Computed values

When Ni4Pd2RuFeB4 (Amm2) is calculated with PBEsol, the D(E) averaged from about 0.4 eV below to about 0.4 eV above E_F is 0.770 states/eV per atom, the spin polarisation of the electronic states near the Fermi level is -3.51 %, the maximum spin magnetic moment on a single atom is 1.588 μ_B and the ΔE_mix vs. Fmm2 FePdNi2B2 and Fmm2 RuPdNi2B2 is 5.446 meV/atom.

We ran PBEsol on Sc replacing Ti (ScTi) (site 2 of 2) in GaTi8C4 (C2/m) (site fraction 1/16) (remark: doubtful: it relaxed to a cell whose proportions differ from the given one's by over 8%) and found that its energy of substitution is 0.35 eV.

We ran BLYP on the (110) surface of Nb5S2 (I4/mmm) (9.5 Å film) and found that its D(E) averaged from about 0.2 eV below to about 0.2 eV above E_F is 0.774 states/eV per atom.

We ran r2SCAN on Sb substituting for Sn in SrIn2SnO6 (R3) (1 in 4) and found that its calculated widest band gap in the vicinity of the Fermi level is 1.841 eV and its calculated gap between the highest occupied and lowest unoccupied levels is 0.000 eV.

We ran PBEsol on vanadium replacing Ti in magnesium orthotitanate (Pbam) (site fraction 1/4) and found that its total magnetization of the cell is 1 μ_B and its maximum spin magnetic moment on a single atom is 0.779 μ_B.

We ran vdW-DF2 on ordered SnS1.5Te0.5 (P1) and found that its D(E) averaged from about 0.4 eV below to about 0.4 eV above E_F is 0.186 states/eV per atom.

When Ni3Ta (R-3m) is calculated with HSE06 (remark: doubtful: it includes the strain energy of another functional's geometry), the ΔH_f is -0.25 eV per atom.

When Ta replacing Te (TaTe) in hexagonal gallium(II) telluride (site fraction 1/16) is calculated with rev-vdW-DF2 (remark: doubtful: it includes the strain energy of another functional's geometry), the energy of substitution is 4.38 eV.

When a (110)-oriented surface of Al4Cu2Ti3 (C2/m) (thickness t = 11.2 Å) is calculated with LDA (remark: doubtful: it includes the strain energy of another functional's geometry), the specific surface energy is 2.32 J m⁻².

When P substituting for Te (next to 2 Mg and 2 Zn) in MgCdZnTe3 (Imm2) (1 in 15) is calculated with r2SCAN, the length of lattice vector a is 4.471 angstrom, the lattice constant b is 4.457 angstrom, the cell length c is 19.10 angstrom, the mean distance between the dopant and its 4 nearest neighbours is 2.413 angstrom and the volume change per atom is -2.265 %.

When Cu5Ag4 (C2/m) is calculated with PET-OMat-S (machine-learned potential), the ΔH_f is 0.06 eV per atom.

We ran TM on Ca replacing Mg (CaMg) (site 2 of 2) in ScMg4Se5 (I4/mmm) (site fraction 1/20) (remark: doubtful: it includes the strain energy of another functional's geometry) and found that its energy of substitution is -1.53 eV.

We ran PET-OMat-S (machine-learned potential) on Zr5TaRu8Al2 (P2/m) and found that its polycrystalline shear modulus in the Voigt-Reuss-Hill approximation is 88.96 GPa, its isotropic Young's modulus in the Voigt–Reuss–Hill (VRH) scheme is 230.8 GPa, its highest Gamma-point phonon wavenumber of the calculated cell is 309.2 cm⁻¹, its Poisson's ratio (Hill) is 0.297, its v_L (polycrystal) is 5.692 km/s and its transverse sound velocity v_t of the polycrystalline aggregate is 3.057 km/s.

When W replacing Ti (WTi) in L12 titanium trialuminide (x_W = 25%) is calculated with HISS, the D(E) averaged from about 0.4 eV below to about 0.4 eV above E_F is 0.457 states/eV per atom.

We ran PET-MAD-S 1.6 (machine-learned potential) on Zn replacing Pd (ZnPd) (site 2 of 3) in Sn3InPd4Ba2 (C222) (site fraction 1/12) and found that its energy of substitution is 0.79 eV.

We ran LDA on a neutral Ca vacancy in CaGa2O4 (Fd-3m) (28-atom cell) and found that its calculated widest band gap in the vicinity of the Fermi level is 2.200 eV and its calculated gap between the highest occupied and lowest unoccupied levels is 0.000 eV.

When CoBaTe2O8 (C2/m) is calculated with PBEsol, the cell volume per atom is 16.0 A^3/atom.

We ran HSE06 on neutral antisite Ni on the Al sublattice (NiAl) (next to 6 Al, 2 Co, 2 Ir and 4 Ni) in Al6Ni4CoIr (I4mm) (24-atom host supercell, chemical potentials taken from the elemental phases) (remark: doubtful: it includes the strain energy of another functional's geometry) and found that its ΔE_f is 1.82 eV.

We ran optB88-vdW on a (110)-oriented surface of lithium hexafluorophosphate (Fm-3m) (thickness t = 12.9 Å) and found that its ionization energy is 9.51 eV.

We ran PBEsol on Sn2Ge4TeS5 (Pm) and found that its average distance d_avg from Te to the 3 nearest atoms is 2.823 angstrom and its average distance d_avg from S to the 3 nearest atoms is 2.493 angstrom.

When Mn replacing Mg (MnMg) in pyrite-type magnesium peroxide (site fraction 1/16) is calculated with PBEsol, the total magnetization of the cell is 5 μ_B and the maximum spin magnetic moment on a single atom is 4.183 μ_B.

We ran HSE06 on Ir replacing Co (IrCo) (site 2 of 3) in NiCo3Si2 (Pmn2_1) (site fraction 1/12) (remark: doubtful: it includes the strain energy of another functional's geometry) and found that its energy of substitution is -0.61 eV.

We ran HSE06 on WTl2Cl4Br2 (C2/m) (remark: doubtful: it includes the strain energy of another functional's geometry) and found that its ΔH_f is -0.83 eV per atom.

When a (001)-oriented surface of perovskite yttrium orthoferrite (thickness t = 10.3 Å) is calculated with HSE06 (remark: doubtful: the run may have ended in a false, metastable or unconverged electronic or spin state), the maximum spin magnetic moment on a single atom is 3.913 μ_B.